Simulation summary

We ran GLLB-SC on CuPt-ordered Ga2PAs [R3m] and found that its computed smallest direct gap is 1.783 eV. Experiment gives GaP0.5As0.5 (alloy, F-43m) a smallest direct gap of 2.04 eV (polycrystal, 1e+17 carriers per cm³, 300 K, electroreflectance).
When CrRu3 [Pmmn] is calculated with r2SCAN meta-GGA, the elastic Debye temperature is 546.2 K.